LaPd (Cmcm): theory against experiment

Formation energy: calculated: PET-OMat-S (machine-learned potential) -0.824 eV/atom; r2SCAN meta-GGA -0.844 eV/atom; PET-MAD-S 1.6 (machine-learned potential) -0.867 eV/atom; MACE-MPA-0 (machine-learned potential) -0.839 eV/atom; r2SCAN+SOC -0.85 eV/atom; r2SCAN+rVV10 -0.822 eV/atom; vdW-DF2 -0.971 eV/atom; GGA-PBE -0.819 eV/atom; HSE06 hybrid DFT -0.961 eV/atom; AM05 -0.749 eV/atom; GGA-PBEsol -0.771 eV/atom | measured: -150 kJ/mol, or -0.79 eV/atom (formation enthalpy, 298 K, high temperature calorimetry)